Simulation summary

We ran PBEsol0 on monoclinic O8ScTa2Y [P2] (+2% uniaxial deformation along [010]) (remark: doubtful: it includes the strain energy of another functional's geometry) and found that its E_strained − E_unstrained is 2.374 meV per atom.

We ran DFT-r2SCAN on vacancy-ordered double perovskite Cl6Cs2Sn [Fm-3m] (biaxial ε_∥ = -1.5%, (001) plane) and found that its E_strained − E_unstrained is 1.265 meV per atom and its avg. in-plane stress (+ = tension) is -0.327 GPa.

We ran DFT-PBEsol on tetragonal ClNPt2 [P-4m2] (biaxial ε_∥ = +1.6%, (001) plane) and found that its E_strained − E_unstrained is 3.294 meV per atom and its avg. in-plane stress (+ = tension) is 2.237 GPa.

When NiCo5Pd2 [P3m1] (+1.5% biaxial strain in the (0001) plane) is calculated with EAM (force field), the E_strained − E_unstrained is 4.975 meV per atom and the avg. in-plane stress (+ = tension) is 4.212 GPa.

When tetragonal HfO8TiZr2 [P-42m] (-0.75% uniaxial deformation along [001]) is calculated with DFT-PBEsol, the E_strained − E_unstrained is 0.692 meV per atom and the uniaxial tensile stress (negative in compression) is -2.517 GPa.

We ran DFT-PBE on R8 Ge (biaxial ε_∥ = +1.6%, (0001) plane) and found that its E_strained − E_unstrained is 4.229 meV per atom and its avg. in-plane stress (+ = tension) is 1.921 GPa.

We ran MACE-MPA-0 (machine-learned potential) on zincblende CdO (biaxial ε_∥ = +2%, (110) plane) and found that its E_strained − E_unstrained is 4.838 meV per atom and its avg. in-plane stress (+ = tension) is 2.332 GPa.

We ran PET-OMAD-S+D3(BJ) (machine-learned potential) on hexagonal MoS2Se2W [P-6m2] ((0001)-plane biaxial strain: -4.5%, cell clamped out of plane) and found that its E_strained − E_unstrained is 71.45 meV per atom and its avg. in-plane stress (+ = tension) is -15.70 GPa.

When hexagonal MoN2V [P63/mmc] (biaxial ε_∥ = -0.8%, (0001) plane) is calculated with MACE-MPA-0 (machine-learned potential), the E_strained − E_unstrained is 2.697 meV per atom and the avg. in-plane stress (+ = tension) is -5.867 GPa.

We ran SevenNet-0 (machine-learned potential) on trigonal Cr2K3NaO8 (+2% uniaxial deformation along [0001]) and found that its E_strained − E_unstrained is 0.913 meV per atom and its uniaxial tensile stress (negative in compression) is 0.856 GPa.

When hexagonal P6Ta5 [P63/mcm] ((10-10)-plane biaxial strain: +2.25%, cell clamped out of plane) is calculated with MACE-MPA-0 (machine-learned potential), the E_strained − E_unstrained is 14.14 meV per atom and the avg. in-plane stress (+ = tension) is 5.861 GPa.

We ran MACE-MPA-0 (machine-learned potential) on hexagonal Co3Pt2Re3 [P-6m2] (sheared by +1.5% between the [11-20] and [0001] axes) and found that its E_strained − E_unstrained is 0.918 meV per atom and its shear stress is 1.451 GPa.

When tetragonal NiW [P4/mmm] (biaxial ε_∥ = +1.6%, (001) plane) is calculated with DFT-PBEsol (remark: doubtful), the E_strained − E_unstrained is 8.184 meV per atom.

We ran DFT-PBEsol on trigonal In2N4ScY [P3m1] (biaxial ε_∥ = -1.5%, (11-20) plane) and found that its E_strained − E_unstrained is 2.996 meV per atom and its avg. in-plane stress (+ = tension) is -1.859 GPa.

When monoclinic BiN2OSb [Cc] (sheared by +5.4% between the [010] and [001] axes) is calculated with DFT (LDA), the E_strained − E_unstrained is 3.912 meV per atom and the shear stress is 1.456 GPa.

When tetragonal Al4Ba [I4/mmm] (biaxial ε_∥ = +3%, (001) plane) is calculated with SevenNet-l3i5 (machine-learned potential), the E_strained − E_unstrained is 7.856 meV per atom and the avg. in-plane stress (+ = tension) is 1.685 GPa.

When Pb2HfZrO6 [P4mm] (+1.6% biaxial strain in the (110) plane) is calculated with DFT-PBEsol, the E_strained − E_unstrained is 5.559 meV per atom and the avg. in-plane stress (+ = tension) is 3.965 GPa.

When FeTeSe [Pmn21] (-0.75% uniaxial strain along [010]) is calculated with DFT-PBEsol, the E_strained − E_unstrained is 0.583 meV per atom and the uniaxial tensile stress (negative in compression) is -1.330 GPa.

We ran DFT-PBE on an ultrathin sheet of Bi2Se2Te (under an in-plane biaxial strain of +0.75%) and found that its E_strained − E_unstrained is 0.614 meV per atom and its mean in-plane 2D stress (positive = tensile) is 0.541 N/m.

When CuAu-I ordered As2GaIn [P-4m2] ((001)-plane biaxial strain: +1.6%, cell clamped out of plane) is calculated with CHGNet 0.3.0 (machine-learned potential), the E_strained − E_unstrained is 4.333 meV per atom and the avg. in-plane stress (+ = tension) is 1.524 GPa.

When GaAlPAs [P3m1] (+0.5% biaxial strain in the (0001) plane) is calculated with GFN1-xTB (tight binding), the E_strained − E_unstrained is 0.485 meV per atom and the avg. in-plane stress (+ = tension) is 0.689 GPa.

When orthorhombic MgO3Zn2 [Cmc21] (biaxial ε_∥ = -3%, (001) plane) is calculated with PET-MAD-S 1.6 (machine-learned potential), the E_strained − E_unstrained is 15.00 meV per atom and the avg. in-plane stress (+ = tension) is -6.970 GPa.

We ran PW91 on a sheet of NiO2 (+1.5% biaxial strain in its plane) and found that its E_strained − E_unstrained is 5.137 meV per atom and its mean in-plane 2D stress (positive = tensile) is 2.518 N/m.

When rhombohedral BrClK2 [R-3m] ((0001)-plane biaxial strain: -3%, cell clamped out of plane) is calculated with r2SCAN+rVV10, the E_strained − E_unstrained is 9.159 meV per atom and the avg. in-plane stress (+ = tension) is -1.480 GPa.